Computed values

Formula & Symmetry & Case & Method & Remark & Result \\
\hline
tantalum carbide & No. 225 & Na impurity, chemical-potential range limited by precipitation of the pure elements or by vacancies forming spontaneously, without other compounds as competing phases & RPBE on r2SCAN geometries & not checked against measurements & equilibrium activation energy of diffusion as an interstitial, from its most stable site (Ta-rich) 9.81 eV; equilibrium activation energy of diffusion as an interstitial, from its most stable site (C-rich) 10.23 eV \\
rhodium silicide & No. 62 & Be impurity, chemical-potential range limited by precipitation of the pure elements or by vacancies forming spontaneously, without other compounds as competing phases & optB86b-vdW on r2SCAN geometries & not checked against measurements & equilibrium activation energy of diffusion as an interstitial, from its most stable site (Rh-rich) 2.40 eV; equilibrium activation energy of diffusion as an interstitial, from its most stable site (Si-rich) 1.64 eV \\
palladium silicide & No. 189 & Al impurity, chemical-potential range limited by precipitation of the pure elements or by vacancies forming spontaneously, without other compounds as competing phases & PBEsol on r2SCAN geometries & not checked against measurements; this route is in doubt & equilibrium activation energy of diffusion as an interstitial, from its most stable site (Pd-rich) 5.40 eV; equilibrium activation energy of diffusion as an interstitial, from its most stable site (Si-rich) 3.60 eV \\
hafnium & No. 194 & Ni impurity & PBEsol on r2SCAN geometries & the same calculation in r2SCAN missed its lab check; this route is in doubt & equilibrium activation energy of diffusion as an interstitial, from its most stable site 1.07 eV \\